Simulation summary

Within r2SCAN molecular dynamics, the recoil ejection of HfCl4 from the surface of reconstruction of clean monoclinic HfO2(001) in which 2 Cl were then put in place of O at 5.7 per nm² (collective outward surface-normal recoil of 6.713 eV on HfCl4 with its co-shared ligands, 2 Hf-O and 3 Cl-Hf substrate bonds, Hf 2.26 Å below the highest atom, 1.06 nm² cell, 0 K, one trajectory) (remark: may be off, as the trajectory didn't conserve energy well) is found to have a maximum restoring force on HfCl4 of 4.98 eV/Å, an outward normal displacement Δz of HfCl4 at the force maximum of 0.55 Å, a polar angle of the HfCl4 flight direction upon escape from the surface of 13 °, a translational kinetic energy of HfCl4 parallel to the surface at the moment of escape of 0.03 eV, a kinetic energy of HfCl4 in its center-of-mass frame as it clears the surface of 0.33 eV and a total kinetic energy of the slab atoms at the moment the HfCl4 comes clear of 1.69 eV.